ScSb3SeTe5 (space group Cm); PBE+D3(BJ); mean distance from the Sc site to its 3 nearest neighbours 2.741 Å